First-principles data

| Formula | Symmetry | System | Functional | Calculated band gap [eV] |
|---|---|---|---|---|
| rhombohedral Pt2NiSi4 (11-20) surface | R-3m | film thickness 9.4 Å | r²SCAN | 0.00 |